Simulation summary

Calculations on MnIr3 (Pm-3m, no. 221) with r²SCAN yield an atomic volume of 14 Å³/atom.
With r²SCAN, we obtain for KVO3·H2O (Pna21, no. 33) a modulus of elasticity in shear of 16 GPa and an E of 40 GPa.